Calculated properties

Bi incorporated on the Se sublattice in fischesserite (Ag$_3$AuSe$_2$) (1 in every 8 substituted) was studied in LAK (remark: doubtful: it includes the strain energy of another functional's geometry), where its substitution energy equals 1.55 eV. Within MS0, a neutral Ti monovacancy (site 2 of 2) in Ti$_8$AlC$_4$ (space group I4/m) (26-atom supercell) is found to have a density of states within about 0.4 eV of the Fermi level of 0.594 states/eV per atom. Within HSE06, a neutral Ca vacancy in CaMg2La (space group Fm-3m) (32-atom cell, from the pure elements) (remark: doubtful: it includes the strain energy of another functional's geometry) is found to have a formation energy of 1.94 eV. Within r2SCAN, Ga substituting for Co in Fe2Co (space group P-3m1) (1 in 9) is found to have a density of states within about 0.4 eV of the Fermi level of 0.486 states/eV per atom, a spin polarisation near the Fermi level of -40.99 %, a net spin moment of the cell of 63.05 μB and a largest spin moment on one atom of 2.859 μB. Cd$_6$S$_2$Se$_3$Te (space group P31m) was studied in HSE06, where its lattice constant a equals 7.505 Å, its lattice constant c equals 7.063 Å, its density equals 5.317 g/cm³, its mean distance to the nearest neighbour equals 2.615 Å and its shortest distance between two atoms equals 2.559 Å. CaIrAl$_6$ (space group P4/mmm) was studied in r2SCAN, where its volume equals 19.2 Å³ per atom. Within EAM (force field), MoPt3 (space group I4/mmm) is found to have a volume of 15.4 Å³ per atom. Within PBEsol, Pd incorporated on the Rh sublattice (14-fold site) in Sc$_3$RhPt$_3$ (space group R$\bar{3}$) (1 in every 4 substituted) is found to have a density of states within about 0.4 eV of the Fermi level of 0.508 states/eV per atom. Ni incorporated on the Ga sublattice (site 2 of 2) in CdGa$_4$O$_7$ (space group C2/c) (1 in every 8 substituted) was studied in r2SCAN+rVV10, where its substitution energy equals 3.56 eV. Within r2SCAN, an Au$_3$Cu$_7$(100) slab (space group C2/m) (slab thickness = 6.6 Å) is found to have a density of states within about 0.2 eV of the Fermi level of 0.309 states/eV per atom. a ThPtIn(10$\bar{1}$0) slab (space group P$\bar{6}$2m) (slab thickness = 6.5 Å) was studied in r2SCAN+SOC, where its work function equals 3.15 eV. Rb incorporated on the Ra sublattice in RaAs$_3$ (space group C2/m) (1 in every 8 substituted) was studied in r2SCAN, where its density of states within about 0.4 eV of the Fermi level equals 0.123 states/eV per atom.